Calculated properties

formula  space group  method  energy of formation [eV per atom]
ordered AlP₀.₂₅As₀.₅Sb₀.₂₅  Pm, No. 6  MACE-MPA-0 (machine-learned potential)  -0.41